- ZnMe2 adsorbed on hydroxylated wurtzite ZnO(10-10), with 3.0 terminal OH, 3.0 bridging OH and 3.0 H2O per nm², coverage 0.75 per nm², intact: HSE06-D3//r2SCAN+rVV10 (remark: not checked against measurements) adsorption energy, negative when adsorption is favourable -0.57 eV
- dried amorphous SiO2 with strained, exposed Si sites, 1.4 free OH/nm² and adsorbed SiHCl3, molecular adsorption, coverage 0.69 nm⁻²: RPBE-D3//r2SCAN+rVV10 (remark: the same calculation in r2SCAN+rVV10 missed its lab check; one small patch, and a learned potential made the glass; the surface is metastable, as it has a lower form; at best metastable, as a reacted form is lower in r2SCAN+rVV10) adsorption energy, negative when adsorption is favourable -0.51 eV